Computed values

Crystal & Case & Theory & Remark & Minimum Rh(ads)-Rh(surf) bond distance [Å] & Shortest C–Rh bond length between adsorbate and surface [Å] & d_max(Rh-C) within the adsorbate [Å] & Maximum C–C bond distance in the adsorbate [Å] \\
\hline
Rh(C2H4)2Cp adsorbed on Rh(211) precovered with 1.7 (Cp) per nm² & periodic surface cell of 1.78 square nanometres & rev-vdW-DF2 & the search may have missed a lower arrangement of the layer & 2.69 & 2.03 & 2.22 & 1.50 \\